Relaxed structures from a DFT study of Fe on In's site near the interface of amorphous HfO2 on amorphous In3GaZn2O8

They can include metastable forms and reference structures, such as a clean host or a free molecule. Learned potentials proposed many of the starting structures, and made any amorphous part.

A periodic cell (FeGa10Hf40In29O160Zn20, charge +1, net moment 2 μB), relaxed in r2SCAN:
260
Lattice="11 0 0 0 11 0 0 0 26.6804" pbc="T T T"
In 1.763 9.079 0.198
O 4.177 5.659 0.348
O 4.79 0.089 0.613
Fe 9.738 1.504 0.689
Ga 0.524 3.838 0.802
O 10.287 5.21 0.802
O 3.547 8.224 0.759
O 0.611 7.413 0.967
Zn 4.937 1.918 1.181
O 0.361 2.069 1.416
O 6.957 5.279 1.411
Zn 6.92 7.316 1.378
O 7.388 9.773 1.373
O 8.876 7.35 1.566
In 9.573 9.388 1.755
In 4.929 9.502 1.942
O 0.72 9.935 1.851
In 1.822 0.771 2.07
In 3.751 6.507 2.141
Zn 7.273 0.52 2.225
O 9.337 0.463 2.231
O 1.374 4.493 2.391
In 8.822 5.237 2.369
Ga 0.723 6.28 2.404
O 3.442 2.083 2.491
O 6.442 2.304 2.495
Zn 5.877 4.12 2.479
O 5.458 7.587 2.767
O 9.275 3.252 2.887
O 3.109 10.273 2.994
O 2.131 7.097 3.287
Zn 3.014 3.654 3.527
O 4.508 4.967 3.474
O 5.825 10.722 3.493
O 10.437 6.018 3.682
In 1.532 9.039 3.695
Zn 4.222 0.746 3.839
Zn 7.814 2.507 3.948
O 10.227 9.163 3.864
O 0.748 1.443 4.092
In 0.026 3.635 4.062
O 7.842 5.654 4.252
In 10.054 0.246 4.418
In 5.799 6.6 4.71
In 9.217 7.455 4.7
O 8.091 0.714 4.83
O 7.267 8.137 4.901
O 1.895 3.785 5.108
In 6.664 10.008 5.302
O 3.563 1.425 5.448
O 7.095 3.12 5.668
O 9.828 3.789 5.719
O 3.882 6.933 5.681
O 1.84 9.126 5.718
Ga 8.092 4.7 5.892
In 1.596 1.537 6.149
In 2.671 5.321 6.341
O 4.74 9.78 6.281
O 10.807 0.214 6.419
O 6.306 5.505 6.399
Ga 3.396 8.497 6.536
O 9.893 8.058 6.557
Ga 4.255 0.475 6.892
In 7.683 1.469 6.919
Zn 5.527 3.601 6.923
Zn 0.343 9.3 6.932
O 7.509 10.41 7.163
O 5.608 1.596 7.396
O 8.8 5.427 7.474
O 1.027 5.662 7.492
O 3.851 4.236 7.582
In 10.59 4.109 7.719
O 2.712 0.415 7.846
O 0.881 2.401 7.944
Ga 9.15 7.171 7.949
O 9.104 2.374 8.075
Zn 6.425 6.087 8.208
O 2.92 8.153 8.285
In 10.411 0.676 8.517
O 7.532 7.646 8.744
O 6.367 4.102 8.823
O 0.528 9.831 8.818
Zn 1.488 6.823 9.005
In 7.057 9.768 9.086
Zn 2.176 2.017 9.349
O 10.414 7.089 9.293
Zn 5.448 1.362 9.413
In 2.672 9.889 9.477
In 4.359 4.504 9.631
O 4.975 10.431 9.566
O 7.312 1.192 9.697
O 9.098 10.077 9.703
In 8.045 3.373 9.758
O 10.056 4.3 9.81
O 5.312 6.463 9.838
O 4.027 2.479 9.907
O 2.673 5.714 10.245
Ga 10.534 8.864 10.242
O 10.473 1.258 10.493
O 2.336 0.515 10.72
O 1.347 8.088 10.692
Ga 9.806 5.967 10.79
In 7.034 7.133 11.014
In 3.791 7.269 11.08
In 8.589 0.587 11.239
O 1.683 3.018 11.196
O 8.014 5.309 11.169
O 6.662 9.164 11.159
O 9.172 7.716 11.343
In 10.634 3.078 11.593
O 3.557 9.216 11.596
Ga 5.161 10.184 11.55
Zn 0.795 0.425 11.834
O 8.521 2.722 11.757
In 3.578 1.961 11.944
O 4.084 4.13 12.075
In 2.051 4.849 12.113
O 10.824 9.741 12.074
O 5.449 0.93 12.236
O 10.886 5.291 12.178
O 5.407 6.82 12.543
In 1.362 8.391 12.782
Zn 8.056 4.247 12.885
O 8.107 10.75 13.044
O 10.825 1.534 13.138
In 9.153 8.839 13.117
O 2.594 6.639 13.204
Ga 5.011 5.154 13.255
O 2.607 1.016 13.564
O 5.217 9.891 13.687
O 6.406 4.119 13.79
O 10.729 7.547 13.88
O 1.229 3.961 13.957
Zn 5.882 8.089 13.996
O 7.735 7.741 14.076
Hf 6.374 0.447 14.217
Zn 3.386 10.396 14.342
O 9.201 4.632 14.398
Hf 10.98 5.627 14.375
Zn 9.772 0.731 14.654
Hf 1.175 2.06 14.677
O 2.243 8.8 14.694
O 4.32 5.317 14.989
O 5.191 1.942 15.083
Hf 3.147 7.01 15.343
O 8.085 0.427 15.407
O 0.48 10.966 15.382
O 10.415 2.439 15.643
Zn 8.281 6.724 15.559
O 4.901 7.999 15.679
Hf 5.809 3.904 15.756
O 1.492 5.941 15.837
O 2.455 2.381 16.224
O 5.863 10.787 16.199
O 9.999 5.972 16.258
O 3.119 10.729 16.309
O 7.473 2.805 16.364
Hf 9.241 3.877 16.402
O 6.945 5.456 16.373
Hf 1.358 9.756 16.657
Hf 4.34 1.223 16.844
O 7.632 7.947 17.051
Hf 5.812 8.951 17.216
Hf 7.778 0.915 17.32
O 4.654 3.413 17.344
O 2.525 7.836 17.315
O 10.808 8.297 17.372
O 0.129 4.104 17.577
Hf 0.64 6.424 17.648
O 9.478 10.679 17.662
Hf 2.004 3.306 17.908
O 9.23 2.067 18.249
O 8.616 4.642 18.197
O 5.924 1.28 18.325
Hf 7.065 6.014 18.342
Hf 9.039 8.805 18.323
O 5.301 7.386 18.432
O 7.224 10.033 18.539
O 1.286 10.662 18.489
O 4.496 9.892 18.565
O 3.349 1.882 18.689
O 2.181 5.169 18.717
O 0.877 2.13 19.129
Hf 10.472 0.551 19.237
Hf 3.576 8.132 19.328
Hf 5.215 3.002 19.437
Hf 10.037 3.655 19.408
O 5.972 4.814 19.365
O 10.672 5.847 19.494
O 8.345 7.176 19.48
O 1.461 7.698 19.729
O 9.999 9.466 20.002
Hf 2.486 0.663 20.098
Hf 5.902 10.724 20.055
O 6.797 2.402 20.499
Hf 1.515 5.75 20.62
O 3.606 6.58 20.649
O 9.804 1.928 20.704
O 8.677 4.473 20.691
O 2.719 9.685 20.735
O 4.485 1.021 20.762
O 0.622 0.163 21.023
O 5.121 9.079 20.99
O 4.249 3.664 21.142
O 0.452 3.974 21.052
Hf 9.292 6.305 21.107
Hf 0.706 9.048 21.163
O 7.366 10.68 21.388
O 2.267 1.897 21.758
O 0.093 6.949 21.877
Hf 7.492 3.441 21.97
Hf 0.275 2.139 22.099
O 8.01 7.543 22.081
Hf 4.367 5.471 22.196
O 6.376 5.131 22.407
O 2.248 5.577 22.516
Hf 3.898 9.133 22.606
Hf 8.168 9.459 22.616
Hf 4.108 2.142 22.67
O 1.944 8.543 22.823
O 10.182 9.342 22.772
O 8.84 5.281 23.03
O 4.179 0.042 23.198
O 6.179 2.267 23.226
O 8.915 2.523 23.234
O 4.736 7.328 23.278
O 4.027 4.034 23.64
O 0.565 0.615 23.778
Hf 7.237 6.496 23.785
Hf 1.324 6.814 23.777
O 0.407 3.203 23.853
O 7.187 8.579 24.214
O 8.567 10.8 24.275
Hf 9.663 4.179 24.53
Hf 7.534 1.681 24.607
Hf 10.504 10.126 24.623
O 3.165 1.891 24.664
O 10.925 5.828 24.86
O 3.751 9.176 24.902
O 5.743 5.801 25.048
O 2.774 6.261 25.03
O 6.149 0.216 25.139
O 0.568 8.415 25.203
Hf 4.066 0.126 25.324
Hf 1.089 1.818 25.341
O 7.85 3.549 25.286
O 8.422 6.217 25.425
Hf 3.664 4.236 25.596
Hf 4.454 7.32 25.578
Hf 7.311 9.745 25.964
O 10.309 2.852 26.107
O 10.677 0.418 26.224
O 9.297 9.039 26.184
O 1.924 3.554 26.312
Zn 6.622 4.576 26.321
Hf 10.046 7.014 26.326
O 2.218 0.175 26.398
O 5.136 3.165 26.436
O 6.054 8.241 26.558
O 8.179 1.127 26.655

A periodic cell (FeGa10Hf40In29O160Zn20, charge -1, net moment 2 μB), relaxed in r2SCAN:
260
Lattice="11 0 0 0 11 0 0 0 26.6804" pbc="T T T"
In 1.74 9.107 0.199
O 4.16 5.66 0.338
O 4.994 0.053 0.567
Fe 9.69 1.481 0.739
O 10.227 5.145 0.724
O 3.534 8.233 0.749
Ga 0.496 3.805 0.783
O 0.648 7.354 0.943
Zn 4.932 1.899 1.159
O 6.938 5.308 1.409
Zn 6.945 7.377 1.386
O 7.407 9.668 1.421
O 0.288 2.083 1.485
O 8.914 7.331 1.555
In 9.578 9.395 1.776
O 0.71 9.915 1.865
In 1.79 0.778 2.046
In 4.9 9.503 1.956
In 3.756 6.512 2.136
Zn 7.242 0.481 2.184
O 9.264 0.449 2.317
In 8.819 5.233 2.348
O 1.368 4.501 2.36
Ga 0.756 6.292 2.43
O 3.43 2.08 2.457
O 6.416 2.295 2.483
Zn 5.881 4.122 2.479
O 5.455 7.595 2.771
O 9.229 3.281 2.956
O 3.101 10.289 2.997
O 2.154 7.116 3.316
Zn 2.993 3.665 3.485
O 4.5 4.97 3.473
O 5.82 10.719 3.502
O 10.446 6.003 3.671
Zn 4.229 0.778 3.811
In 1.548 9.058 3.762
Zn 7.774 2.458 3.94
O 10.253 9.151 3.896
O 0.74 1.449 4.116
In 0.002 3.628 4.057
O 7.846 5.671 4.247
In 10.041 0.244 4.428
In 5.799 6.6 4.708
In 9.22 7.449 4.696
O 8.079 0.708 4.89
O 7.265 8.13 4.947
O 1.888 3.783 5.093
In 6.67 10.009 5.318
O 3.574 1.445 5.431
O 7.092 3.114 5.669
O 9.836 3.826 5.75
O 3.905 6.921 5.758
O 1.878 9.079 5.812
Ga 8.093 4.696 5.872
In 1.595 1.586 6.14
In 2.669 5.298 6.334
O 4.751 9.776 6.334
O 10.811 0.222 6.448
O 6.296 5.476 6.385
O 9.898 8.061 6.561
Ga 3.439 8.473 6.625
Ga 4.261 0.494 6.862
In 7.686 1.471 6.926
Zn 5.518 3.595 6.896
Zn 0.324 9.318 6.933
O 7.507 10.411 7.199
O 5.609 1.595 7.415
O 8.751 5.446 7.492
O 1.023 5.668 7.491
O 3.834 4.194 7.584
In 10.565 4.126 7.735
O 2.716 0.472 7.822
Ga 9.13 7.197 7.945
O 0.873 2.429 7.956
O 9.093 2.375 8.105
Zn 6.519 6.046 8.182
O 3.034 8.154 8.448
In 10.417 0.686 8.531
O 6.38 4.065 8.824
O 7.531 7.668 8.764
O 0.555 9.821 8.847
Zn 1.408 6.782 9.023
In 7.065 9.786 9.114
O 10.381 7.093 9.295
Zn 5.445 1.362 9.416
Zn 2.15 2.117 9.377
In 2.668 10.031 9.426
In 4.39 4.486 9.617
O 4.929 10.442 9.6
O 7.302 1.164 9.741
O 9.119 10.082 9.73
In 8.049 3.359 9.783
O 10.048 4.312 9.83
O 5.37 6.425 9.77
O 4.027 2.479 9.928
O 2.704 5.708 10.204
Ga 10.539 8.856 10.266
O 10.481 1.285 10.507
In 3.784 7.443 10.619
O 2.317 0.575 10.737
O 1.3 7.975 10.728
Ga 9.79 5.979 10.805
In 7.01 7.134 11.048
O 6.604 9.156 11.149
O 1.677 3.068 11.191
O 8 5.317 11.185
In 8.613 0.594 11.264
O 9.156 7.726 11.356
In 10.64 3.104 11.639
O 3.494 9.204 11.602
Ga 5.114 10.185 11.58
O 8.524 2.729 11.787
Zn 0.785 0.425 11.851
In 3.572 1.99 11.966
O 4.071 4.133 12.088
In 2.067 4.907 12.08
O 10.845 9.732 12.077
O 10.886 5.312 12.18
O 5.431 0.936 12.252
O 5.277 6.862 12.47
In 1.393 8.38 12.788
Zn 8.092 4.279 12.909
O 8.085 10.722 13.038
In 9.152 8.834 13.135
O 10.809 1.524 13.153
Ga 5.007 5.2 13.22
O 2.273 6.521 13.443
O 2.601 1.017 13.568
O 5.197 9.89 13.674
O 6.415 4.178 13.763
O 1.217 3.927 13.934
O 10.708 7.601 13.933
O 7.689 7.7 14.019
Zn 5.828 8.065 13.953
Hf 6.368 0.442 14.209
O 9.268 4.663 14.391
Hf 0.081 5.679 14.382
Zn 3.382 10.403 14.358
Zn 9.782 0.724 14.689
Hf 1.176 2.066 14.682
O 2.265 8.801 14.71
O 4.336 5.337 14.973
O 5.209 1.961 15.063
O 8.08 0.427 15.399
Hf 3.123 6.985 15.383
O 0.481 10.952 15.379
Zn 8.306 6.731 15.517
O 10.419 2.427 15.667
Hf 5.829 3.923 15.729
O 4.892 7.998 15.665
O 1.527 5.856 15.943
O 2.467 2.41 16.215
O 5.847 10.793 16.178
O 7.5 2.821 16.333
O 10.03 6 16.257
O 3.116 10.763 16.311
Hf 9.268 3.907 16.384
O 6.97 5.468 16.35
Hf 1.369 9.754 16.657
Hf 4.349 1.255 16.833
O 7.637 7.956 17.018
Hf 5.807 8.95 17.19
Hf 7.783 0.933 17.313
O 4.691 3.422 17.322
O 2.52 7.845 17.319
O 10.812 8.313 17.37
O 0.114 4.101 17.593
O 9.478 10.691 17.641
Hf 0.636 6.442 17.691
Hf 1.991 3.321 17.905
O 8.619 4.648 18.181
O 5.934 1.29 18.314
O 9.214 2.064 18.268
Hf 7.081 6.023 18.323
Hf 9.034 8.817 18.304
O 5.309 7.392 18.417
O 4.496 9.891 18.543
O 7.222 10.038 18.512
O 1.292 10.669 18.474
O 3.358 1.908 18.677
O 2.186 5.162 18.736
O 0.879 2.126 19.113
Hf 10.474 0.552 19.23
O 5.972 4.833 19.337
Hf 3.591 8.133 19.348
Hf 5.232 3.017 19.439
Hf 10.026 3.653 19.417
O 10.665 5.846 19.499
O 8.356 7.185 19.465
O 1.461 7.687 19.719
O 10.005 9.481 19.968
Hf 5.893 10.707 20.034
Hf 2.493 0.669 20.081
O 6.807 2.438 20.503
Hf 1.513 5.742 20.636
O 4.498 1.018 20.74
O 9.814 1.921 20.706
O 8.664 4.476 20.682
O 3.611 6.579 20.66
O 2.716 9.686 20.718
O 0.634 0.16 20.996
O 0.454 3.973 21.035
O 5.098 9.053 20.95
O 4.265 3.672 21.143
Hf 9.285 6.3 21.121
Hf 0.698 9.052 21.155
O 7.35 10.654 21.364
O 2.281 1.904 21.729
O 0.094 6.93 21.872
Hf 7.493 3.457 22.006
Hf 0.29 2.126 22.104
O 8.002 7.538 22.071
Hf 4.366 5.469 22.22
O 6.372 5.143 22.414
O 2.246 5.569 22.518
Hf 3.89 9.122 22.598
Hf 8.181 9.461 22.611
Hf 4.125 2.132 22.671
O 10.192 9.322 22.71
O 1.943 8.534 22.803
O 8.83 5.263 23.032
O 4.167 0.026 23.163
O 6.184 2.279 23.229
O 8.914 2.529 23.246
O 4.744 7.335 23.274
O 4.018 4.023 23.646
O 0.573 0.61 23.7
O 0.42 3.204 23.831
Hf 7.247 6.513 23.801
Hf 1.319 6.811 23.786
O 7.23 8.591 24.219
O 8.601 10.807 24.225
Hf 7.558 1.654 24.629
O 3.183 1.852 24.631
Hf 9.677 4.154 24.565
Hf 10.509 10.113 24.618
O 10.924 5.82 24.845
O 3.74 9.171 24.883
O 6.151 0.179 25.008
O 5.747 5.806 25.046
O 2.78 6.25 25.012
O 0.58 8.391 25.192
Hf 4.107 0.109 25.311
Hf 1.089 1.757 25.31
O 7.86 3.522 25.332
O 8.426 6.211 25.419
Hf 3.64 4.229 25.603
Hf 4.458 7.323 25.588
Hf 7.321 9.794 26.003
O 10.868 0.295 26.149
O 10.329 2.774 26.051
O 9.293 9.026 26.168
O 1.921 3.503 26.315
Zn 6.619 4.577 26.325
Hf 10.048 7.006 26.333
O 5.121 3.163 26.424
O 2.361 0.213 26.507
O 6.052 8.25 26.532
O 8.123 0.935 26.607

A periodic cell (FeGa10Hf40In29O160Zn20, net moment 5 μB), relaxed in r2SCAN:
260
Lattice="11 0 0 0 11 0 0 0 26.6804" pbc="T T T"
In 1.734 9.144 0.214
O 4.173 5.688 0.355
O 4.934 0.059 0.545
Fe 9.679 1.472 0.674
Ga 0.569 3.841 0.804
O 3.513 8.245 0.757
O 10.419 5.302 0.915
O 0.532 7.559 1.015
Zn 4.985 1.883 1.159
O 0.596 2.024 1.186
O 6.963 5.284 1.413
Zn 6.928 7.349 1.376
O 7.42 9.697 1.428
O 8.873 7.329 1.587
In 9.597 9.372 1.773
In 4.934 9.498 1.925
O 0.73 10.006 1.905
In 3.74 6.518 2.146
Zn 7.28 0.494 2.184
In 1.855 0.811 2.181
O 9.315 0.454 2.32
Ga 0.676 6.274 2.345
Zn 5.862 4.102 2.438
O 1.42 4.489 2.41
In 8.821 5.236 2.372
O 3.534 2.085 2.522
O 6.493 2.306 2.48
O 5.448 7.592 2.775
O 9.328 3.264 2.888
O 3.146 10.273 3.013
O 2.097 7.08 3.257
Zn 3.029 3.671 3.515
O 4.53 4.976 3.473
O 5.854 10.713 3.491
O 10.457 6.003 3.708
In 1.542 9.025 3.68
Zn 4.282 0.751 3.856
Zn 7.847 2.489 3.934
O 10.243 9.143 3.884
O 0.746 1.483 4.086
In 0.043 3.708 4.085
O 7.854 5.653 4.262
In 10.056 0.248 4.4
In 5.805 6.586 4.696
In 9.225 7.446 4.702
O 8.1 0.721 4.882
O 7.272 8.121 4.933
O 1.92 3.781 5.124
In 6.683 10.003 5.303
O 3.565 1.41 5.453
O 7.1 3.121 5.66
O 9.834 3.792 5.74
O 3.883 6.931 5.678
O 1.849 9.121 5.71
Ga 8.093 4.697 5.896
In 1.599 1.559 6.137
In 2.68 5.324 6.346
O 4.751 9.776 6.291
O 10.823 0.221 6.407
O 6.3 5.5 6.401
Ga 3.402 8.497 6.53
O 9.897 8.055 6.566
Ga 4.257 0.469 6.897
In 7.685 1.469 6.916
Zn 5.532 3.6 6.917
Zn 0.347 9.304 6.913
O 7.503 10.407 7.181
O 5.608 1.597 7.401
O 8.79 5.425 7.487
O 1.032 5.657 7.498
O 3.855 4.231 7.588
In 10.589 4.11 7.73
O 2.717 0.419 7.857
O 0.883 2.402 7.946
Ga 9.149 7.171 7.953
O 9.102 2.367 8.085
Zn 6.431 6.082 8.207
O 2.924 8.151 8.282
In 10.418 0.675 8.51
O 6.368 4.098 8.83
O 7.532 7.642 8.756
O 0.526 9.826 8.811
Zn 1.49 6.824 9.004
In 7.055 9.765 9.094
Zn 2.183 2.007 9.343
O 10.412 7.083 9.298
Zn 5.449 1.359 9.413
In 2.672 9.886 9.474
In 4.36 4.501 9.632
O 4.973 10.43 9.575
O 7.309 1.189 9.715
O 9.098 10.072 9.71
In 8.044 3.365 9.764
O 10.055 4.296 9.817
O 5.312 6.459 9.84
O 4.028 2.477 9.912
O 2.672 5.711 10.247
Ga 10.534 8.862 10.239
O 10.476 1.255 10.49
O 2.335 0.51 10.721
O 1.345 8.088 10.689
Ga 9.803 5.964 10.794
In 7.033 7.128 11.017
In 3.792 7.265 11.082
In 8.597 0.581 11.245
O 1.683 3.016 11.196
O 8.013 5.305 11.177
O 6.657 9.158 11.163
O 9.17 7.713 11.346
In 10.634 3.074 11.597
O 3.553 9.211 11.596
Ga 5.158 10.181 11.556
Zn 0.796 0.422 11.837
O 8.523 2.718 11.765
In 3.574 1.96 11.945
O 4.081 4.127 12.079
In 2.048 4.845 12.116
O 10.822 9.738 12.074
O 5.443 0.93 12.241
O 10.884 5.288 12.181
O 5.404 6.816 12.544
In 1.359 8.386 12.78
Zn 8.055 4.242 12.893
O 8.106 10.743 13.047
O 10.819 1.528 13.138
In 9.152 8.834 13.12
O 2.59 6.634 13.201
Ga 5.006 5.153 13.261
O 2.6 1.012 13.56
O 5.215 9.887 13.682
O 6.402 4.119 13.793
O 10.727 7.542 13.881
O 1.222 3.954 13.956
Zn 5.881 8.086 13.998
O 7.733 7.729 14.07
Hf 6.366 0.448 14.222
Zn 3.384 10.393 14.34
O 9.2 4.624 14.404
Hf 10.977 5.622 14.383
Zn 9.766 0.727 14.66
Hf 1.169 2.052 14.683
O 2.242 8.796 14.684
O 4.313 5.316 14.992
O 5.185 1.943 15.084
Hf 3.138 7.011 15.348
O 8.076 0.438 15.407
O 0.473 10.958 15.374
O 10.412 2.434 15.647
Zn 8.276 6.72 15.562
O 4.895 7.997 15.674
Hf 5.804 3.904 15.763
O 1.485 5.936 15.842
O 2.451 2.384 16.22
O 5.852 10.783 16.189
O 9.993 5.97 16.261
O 3.108 10.732 16.298
O 7.469 2.809 16.366
Hf 9.241 3.876 16.417
O 6.936 5.46 16.375
Hf 1.352 9.752 16.661
Hf 4.332 1.22 16.848
O 7.625 7.949 17.042
Hf 5.804 8.951 17.214
Hf 7.773 0.92 17.326
O 4.648 3.412 17.343
O 2.515 7.842 17.3
O 10.8 8.298 17.364
O 0.122 4.104 17.581
Hf 0.639 6.427 17.665
O 9.469 10.686 17.654
Hf 1.998 3.308 17.909
O 9.223 2.074 18.248
O 8.608 4.644 18.202
O 5.919 1.28 18.32
Hf 7.062 6.017 18.347
Hf 9.031 8.809 18.315
O 5.296 7.391 18.431
O 4.485 9.899 18.544
O 7.215 10.034 18.532
O 1.279 10.667 18.477
O 3.342 1.879 18.681
O 2.176 5.168 18.717
O 0.874 2.13 19.121
Hf 10.468 0.554 19.237
Hf 3.574 8.139 19.344
Hf 5.211 3.003 19.444
Hf 10.033 3.657 19.428
O 5.96 4.821 19.359
O 10.662 5.841 19.495
O 8.343 7.182 19.477
O 1.452 7.688 19.708
O 9.999 9.476 19.976
Hf 2.477 0.669 20.103
Hf 5.883 10.718 20.05
O 6.801 2.417 20.489
Hf 1.502 5.742 20.632
O 4.481 1.029 20.749
O 9.81 1.921 20.703
O 8.668 4.474 20.702
O 3.595 6.584 20.652
O 2.699 9.683 20.716
O 0.617 0.158 21.019
O 5.084 9.066 20.955
O 4.242 3.673 21.138
O 0.444 3.973 21.06
Hf 9.274 6.308 21.127
Hf 0.689 9.042 21.152
O 7.329 10.663 21.392
O 2.253 1.915 21.739
O 0.086 6.941 21.867
Hf 7.471 3.445 21.986
Hf 0.268 2.116 22.134
O 7.976 7.542 22.075
Hf 4.366 5.483 22.204
O 6.37 5.139 22.416
O 2.24 5.581 22.52
Hf 3.874 9.12 22.601
Hf 8.155 9.456 22.627
Hf 4.089 2.153 22.676
O 10.172 9.332 22.72
O 1.929 8.532 22.806
O 8.83 5.31 23.04
O 4.085 0.043 23.151
O 6.15 2.268 23.2
O 8.905 2.522 23.218
O 4.756 7.33 23.264
O 4.025 4.045 23.634
O 0.594 0.63 23.782
Hf 7.237 6.507 23.809
Hf 1.314 6.812 23.796
O 0.389 3.182 23.874
O 8.59 10.805 24.227
O 7.234 8.571 24.251
Hf 9.663 4.151 24.526
Hf 7.51 1.629 24.596
Hf 10.52 10.131 24.591
O 3.179 1.9 24.676
O 6.107 0.137 24.948
O 10.906 5.836 24.871
O 3.748 9.161 24.857
O 2.78 6.283 25.024
O 5.733 5.806 25.06
O 0.567 8.411 25.194
Hf 4.067 0.111 25.277
O 7.83 3.508 25.266
Hf 1.093 1.816 25.437
O 8.407 6.182 25.476
Hf 3.695 4.258 25.594
Hf 4.455 7.342 25.593
Hf 7.307 9.823 26.009
O 10.685 0.371 26.157
O 10.282 2.995 26.163
O 1.935 3.635 26.249
O 9.285 9.038 26.185
Zn 6.662 4.584 26.313
Hf 10.033 7.041 26.324
O 2.277 0.158 26.39
O 5.147 3.191 26.472
O 7.991 0.936 26.575
O 6.025 8.283 26.579
